RuCoPtPd (space group Pmmm) by PET-OMat-S (machine-learned potential) -> enthalpy of formation 0.14 eV atom⁻¹
ScRuIn5 (space group P4/mmm) by vdW-DF2 -> enthalpy of formation -0.03 eV atom⁻¹
δ-WC by SCAN -> enthalpy of formation -0.11 eV atom⁻¹; vs experiment: formation enthalpy = -41 kJ/mol (simple hexagonal metal sublattice, 298 K)
Ba4PtNi (space group C2/m) by HSE06 hybrid DFT -> enthalpy of formation -0.34 eV atom⁻¹
orthorhombic HfPd6Al (space group Amm2) by BLYP (remark: doubtful: it includes the strain energy of another functional's geometry) -> enthalpy of formation -0.69 eV atom⁻¹
Cs2Ru4As3P (space group Amm2) by WC (remark: doubtful: it includes the strain energy of another functional's geometry) -> enthalpy of formation -0.43 eV atom⁻¹
orthorhombic Li7Cu (space group Cmmm) by MS-PBEl (remark: doubtful: it includes the strain energy of another functional's geometry) -> enthalpy of formation 0.01 eV atom⁻¹
tetragonal Al5N3Sb2 (space group I4/mmm) by HSE06 hybrid DFT (remark: doubtful: it includes the strain energy of another functional's geometry) -> enthalpy of formation -0.40 eV atom⁻¹
trigonal VPt2SSe5 (space group P3m1) by DFT (PBEsol) (remark: doubtful: it includes the strain energy of another functional's geometry) -> enthalpy of formation -0.45 eV atom⁻¹
trigonal Co2Cu7 (space group P-31m) by SCAN+rVV10 (remark: doubtful: it includes the strain energy of another functional's geometry) -> enthalpy of formation 0.08 eV atom⁻¹
YNb2Ru3 (space group P4/mmm) by MACE-MPA-0 (machine-learned potential) -> enthalpy of formation -0.30 eV atom⁻¹
rhombohedral V3Mo3Sb2 (space group R32) by DFT (PBEsol) -> enthalpy of formation -0.17 eV atom⁻¹
CsTaCl6 (space group R-3) by WC -> enthalpy of formation -1.86 eV atom⁻¹; vs experiment: CsTaCl6 (phase not stated): formation enthalpy = -1.8267 eV/atom (single crystal, 298 K)
TiRu2Al (space group P4/mmm) by PET-OMat-S (machine-learned potential) -> enthalpy of formation -0.73 eV atom⁻¹
monoclinic Cu2GeTe3 (space group Cm), Cm order by r2SCAN meta-GGA -> enthalpy of formation -0.08 eV atom⁻¹; vs experiment: Cu2GeTe3 (phase not stated): formation enthalpy = -92 kJ/mol (298 K, EMF)
tetragonal NbZnNO (space group P4/nmm) by RPA@r²SCAN -> enthalpy of formation -0.69 eV atom⁻¹
cubic Cr3Co (space group Pm-3n) by DFT-LDA (remark: doubtful) -> enthalpy of formation 0.02 eV atom⁻¹
SrBi2S4 (space group Cmcm) by DFT-LDA (remark: doubtful: it includes the strain energy of another functional's geometry) -> enthalpy of formation -1.04 eV atom⁻¹
triclinic C18H4F4N4Se4 (space group P-1) by r²SCAN+D4 -> enthalpy of formation -0.09 eV atom⁻¹
tetragonal In3Ga2P4As (space group I-4m2) by HSE06 hybrid DFT -> enthalpy of formation -0.37 eV atom⁻¹
orthorhombic SrZnSn2 (space group Cmcm) by AM05 (remark: doubtful: it includes the strain energy of another functional's geometry) -> enthalpy of formation -0.39 eV atom⁻¹
trigonal TiRuNi2Si5 (space group P3m1) by MS2 (remark: doubtful: it includes the strain energy of another functional's geometry) -> enthalpy of formation -0.28 eV atom⁻¹
orthorhombic MnFeO2F2 (space group Pmc21) by PBE+U -> enthalpy of formation -2.19 eV atom⁻¹
rhombohedral TaNb2Mo4 (space group R3m) by SOGGA (remark: doubtful: it includes the strain energy of another functional's geometry) -> enthalpy of formation 0.32 eV atom⁻¹
hexagonal PuRhGa (space group P-62m) by SevenNet-0 (machine-learned potential) (remark: not the ground state; doubtful: it relaxed to a cell whose proportions differ from the given one's by over 8%) -> enthalpy of formation -0.16 eV atom⁻¹
SrAuBi (space group P4/nmm) by RPA@r²SCAN -> enthalpy of formation -0.67 eV atom⁻¹
cubic SnO2 (space group Pa-3) by DFT (PBEsol) -> enthalpy of formation -1.67 eV atom⁻¹; vs experiment: SnO2 (tetragonal, P42/mnm): formation enthalpy = -580.7 kJ/mol (298 K)
orthorhombic AlB3N3P (space group Amm2) by vdW-DF3-opt2 -> enthalpy of formation -0.47 eV atom⁻¹
monoclinic Nb4Ru5Pt (space group C2/m) by DFT (PBEsol) -> enthalpy of formation -0.29 eV atom⁻¹
SrCaO4 (space group C2) by DFT-LDA (remark: doubtful: it includes the strain energy of another functional's geometry) -> enthalpy of formation -2.28 eV atom⁻¹
Mg2SnS4 (space group Cmc21) by DFT-LDA (remark: doubtful: it includes the strain energy of another functional's geometry) -> enthalpy of formation -1.06 eV atom⁻¹
trigonal AgIrS2 (space group P-3m1) by MACE-MPA-0+D3(BJ) (machine-learned potential) -> enthalpy of formation -0.22 eV atom⁻¹